DFT results

Compound  Space group  Method  Result
SrSb₂S₄  Cc  r2SCAN+SOC  valence-band spin splitting 0.00 meV; valence-band spin-splitting coefficient α 0.07 eV Å; CB spin splitting 58 meV
FrKSnO3  C2/c  r2SCAN+SOC  valence-band spin splitting 0.00 meV; valence-band spin-splitting coefficient α 0.00 eV Å; CB spin splitting 0.00 meV; conduction-band spin-splitting coefficient α 0.00 eV Å
AgRhGeS₄  Imma  r2SCAN+SOC  valence-band spin splitting 0.00 meV; valence-band spin-splitting coefficient α 0.00 eV Å; CB spin splitting 0.00 meV; conduction-band spin-splitting coefficient α 0.00 eV Å
BaSr₂(PO₄)₂  R3̄m  r2SCAN+SOC  valence-band spin splitting 0.00 meV; valence-band spin-splitting coefficient α 0.00 eV Å; CB spin splitting 0.00 meV; conduction-band spin-splitting coefficient α 0.00 eV Å
CaSb₂O₄  P4₂/mbc  r2SCAN+SOC  valence-band spin splitting 0.00 meV; valence-band spin-splitting coefficient α 0.00 eV Å; CB spin splitting 0.00 meV; conduction-band spin-splitting coefficient α 0.00 eV Å
Rb2Tl3NpO6  C2/m  r2SCAN+SOC  valence-band spin splitting 0.00 meV; valence-band spin-splitting coefficient α 0.00 eV Å; CB spin splitting 0.00 meV; conduction-band spin-splitting coefficient α 0.00 eV Å
NaLiHfF₆  P3̄1c  r2SCAN+SOC  valence-band spin splitting 0.00 meV; valence-band spin-splitting coefficient α 0.00 eV Å; CB spin splitting 0.00 meV; conduction-band spin-splitting coefficient α 0.00 eV Å
TlCaBr3  Cmcm  r2SCAN+SOC  valence-band spin splitting 0.00 meV; valence-band spin-splitting coefficient α 0.00 eV Å; CB spin splitting 0.00 meV; conduction-band spin-splitting coefficient α 0.00 eV Å
Zn₂PdO₄  P4₁22  r2SCAN+SOC  valence-band spin splitting 12 meV; CB spin splitting 6 meV; conduction-band spin-splitting coefficient α 0.09 eV Å
UTiO₅  C2/c  r2SCAN+SOC  valence-band spin splitting 0.00 meV; valence-band spin-splitting coefficient α 0.00 eV Å; CB spin splitting 0.00 meV; conduction-band spin-splitting coefficient α 0.00 eV Å
CdIn₂F₈  C2/m  r2SCAN+SOC  valence-band spin splitting 0.00 meV; valence-band spin-splitting coefficient α 0.00 eV Å; CB spin splitting 0.00 meV; conduction-band spin-splitting coefficient α 0.00 eV Å
alumina (Al₂O₃)  R3̄  r2SCAN+SOC  valence-band spin splitting 0.00 meV; valence-band spin-splitting coefficient α 0.00 eV Å; CB spin splitting 0.00 meV; conduction-band spin-splitting coefficient α 0.00 eV Å
Al₂SeO₆  Pnnm  r2SCAN+SOC  valence-band spin splitting 0.00 meV; valence-band spin-splitting coefficient α 0.00 eV Å; CB spin splitting 0.00 meV; conduction-band spin-splitting coefficient α 0.00 eV Å
SrMg₂CrN₄  Pmn2₁  r2SCAN+SOC  valence-band spin splitting 0.00 meV; CB spin splitting 0.00 meV
C₁₅H₁₈O₄S  P1̄  r2SCAN+SOC  valence-band spin splitting 0.00 meV; valence-band spin-splitting coefficient α 0.00 eV Å; CB spin splitting 0.00 meV; conduction-band spin-splitting coefficient α 0.00 eV Å
KCd₂AtO₆  R3  r2SCAN+SOC  valence-band spin splitting 13 meV; CB spin splitting 1 meV; conduction-band spin-splitting coefficient α 0.08 eV Å
RbCaIrH₆  F4̄3m  r2SCAN+SOC  valence-band spin splitting 470 meV; CB spin splitting 0.00 meV; conduction-band spin-splitting coefficient α 0.10 eV Å
C₁₆H₂₀O₂P₂  P2₁/c  r2SCAN+SOC  valence-band spin splitting 0.00 meV; valence-band spin-splitting coefficient α 0.00 eV Å; CB spin splitting 0.00 meV; conduction-band spin-splitting coefficient α 0.00 eV Å
Ba₃CaSb₂O₉  C2/c  r2SCAN+SOC  valence-band spin splitting 0.00 meV; valence-band spin-splitting coefficient α 0.00 eV Å; CB spin splitting 0.00 meV; conduction-band spin-splitting coefficient α 0.00 eV Å
Fr₂Tl₃Br₅  C2/m  r2SCAN+SOC  valence-band spin splitting 0.00 meV; valence-band spin-splitting coefficient α 0.00 eV Å; CB spin splitting 0.00 meV; conduction-band spin-splitting coefficient α 0.00 eV Å
CsPN₂  C2/c  r2SCAN+SOC  valence-band spin splitting 0.00 meV; valence-band spin-splitting coefficient α 0.00 eV Å; CB spin splitting 0.00 meV; conduction-band spin-splitting coefficient α 0.00 eV Å
calcium tellurite (CaTeO₃)  P2₁  r2SCAN+SOC  valence-band spin splitting 0.00 meV; CB spin splitting 4 meV
potassium dihydrogen phosphate (KH₂PO₄)  P2₁/c  r2SCAN+SOC  valence-band spin splitting 0.00 meV; valence-band spin-splitting coefficient α 0.00 eV Å; CB spin splitting 0.00 meV; conduction-band spin-splitting coefficient α 0.00 eV Å
Ca₄Ta₂O₉  Pbcn  r2SCAN+SOC  valence-band spin splitting 0.00 meV; valence-band spin-splitting coefficient α 0.00 eV Å; CB spin splitting 0.00 meV; conduction-band spin-splitting coefficient α 0.00 eV Å
bismuth scandate (BiScO₃)  C2/m  r2SCAN+SOC  valence-band spin splitting 0.00 meV; valence-band spin-splitting coefficient α 0.00 eV Å; CB spin splitting 0.00 meV; conduction-band spin-splitting coefficient α 0.00 eV Å
BaAsO₂Cl  Cmcm  r2SCAN+SOC  valence-band spin splitting 0.00 meV; valence-band spin-splitting coefficient α 0.00 eV Å; CB spin splitting 0.00 meV; conduction-band spin-splitting coefficient α 0.00 eV Å
CsNaTiO3  Cmcm  r2SCAN+SOC  valence-band spin splitting 0.00 meV; valence-band spin-splitting coefficient α 0.00 eV Å; CB spin splitting 0.00 meV; conduction-band spin-splitting coefficient α 0.00 eV Å
RbLaTe₄  P4/nbm  r2SCAN+SOC  valence-band spin splitting 0.00 meV; valence-band spin-splitting coefficient α 0.00 eV Å; CB spin splitting 0.00 meV; conduction-band spin-splitting coefficient α 0.00 eV Å
C₆H₃F₃  C2/c  r2SCAN+SOC  valence-band spin splitting 0.00 meV; valence-band spin-splitting coefficient α 0.00 eV Å; CB spin splitting 0.00 meV; conduction-band spin-splitting coefficient α 0.00 eV Å
C5H4ClNO2  P21/c  r2SCAN+SOC  valence-band spin splitting 0.00 meV; valence-band spin-splitting coefficient α 0.00 eV Å; CB spin splitting 0.00 meV; conduction-band spin-splitting coefficient α 0.00 eV Å
Rb₂PdTe₂  Immm  r2SCAN+SOC  valence-band spin splitting 0.00 meV; valence-band spin-splitting coefficient α 0.00 eV Å; CB spin splitting 0.00 meV; conduction-band spin-splitting coefficient α 0.00 eV Å
lead selenide (PbSe)  I4/mmm  r2SCAN+SOC  valence-band spin splitting 0.00 meV; valence-band spin-splitting coefficient α 0.00 eV Å; CB spin splitting 0.00 meV; conduction-band spin-splitting coefficient α 0.00 eV Å